DFT results

formula  case  theory  remark  result
thermal ALD of RuSi on Ru/Si-terminated CsCl-type RuSi(110) from Ru(acac)2(CO)2, then SiH3CH3  doses: 10 Pa for 2 s then 100 Pa for 10 s, with 5 s purges, acac: acetylacetonate  a mean-field microkinetic model on r²SCAN+rVV10//rev-vdW-DF2 (worse than guessing on published processes)  this model missed its lab check; the model has no sink for the precursor's carbon, so any that stays limits growth; saturation is unsure, as dense layers rebuild the surface; no growth of RuSi, with solid SiO2 favoured; that may be false, as this functional puts deposition too far uphill; not yet steady  net Ru growth per cycle (200 °C) 0.00 atoms/nm²; net Si growth per cycle (200 °C) 0.00 atoms/nm²; net Ru growth per cycle (400 °C) 0.00 atoms/nm²; net Si growth per cycle (400 °C) 0.0056 atoms/nm²
Ru(CH2CHCHCH2)(PhEt)/purge/O₂/purge sequence for thermal Ru ALD on Ru(101̄5)  doses: 10 Pa for 2 s then 100 Pa for 10 s, with 5 s purges, PhEt: ethylbenzene  a mean-field microkinetic model on r²SCAN+rVV10//rev-vdW-DF2 (worse than guessing on published processes)  this model missed its lab check; every site acts as a step edge in the model; the precursor already loosens a ligand as it lands; the model has no sink for the precursor's carbon, so any that stays limits growth; saturation is unsure, as dense layers rebuild the surface; self-limited growth  net Ru growth per cycle (200 °C) 17 atoms/nm²